Computed values

According to LDA, Zn3GaBN4 (Cc) has an effective mass of electrons of 0.27 m_0. According to GGA-PBE, Mg2Zn2H5F3 (Cm) has an effective mass of electrons of 0.47 m_0. At the LDA level, Sn2SbS2I3 (Cmc2_1) shows an effective mass of electrons of 0.24 m_0. According to GLLB-SC, a nanosheet of BN (P-6m2) (3-layer) has an effective mass of electrons of 0.54 m_0. At the GGA-PBEsol level, Ga2AlP2As (P3m1) (remark: doubtful) shows an effective mass of electrons of 0.36 m_0. According to r²SCAN, In3AsP2 (Cc) has an effective mass of electrons of 0.05 m_0. According to r²SCAN, Ti2N2S (Cmc2_1) has an effective mass of electrons of 0.95 m_0. At the rev-vdW-DF2 level, WMo3S5Se3 (Pm) (remark: doubtful) shows an effective mass of electrons of 0.66 m_0. According to LAK, GeSb2Se2Te2 (R3m) (remark: doubtful) has an effective mass of electrons of 0.16 m_0. At the GGA-PBEsol level, K4AgAuAs2 (C2/m) shows an effective mass of electrons of 0.31 m_0. According to GGA-PBEsol, YScNb2O8 (P2) (remark: doubtful) has an effective mass of electrons of 2.14 m_0. According to GGA-PBEsol, Al2InGaO6 (R3) has an effective mass of electrons of 0.31 m_0.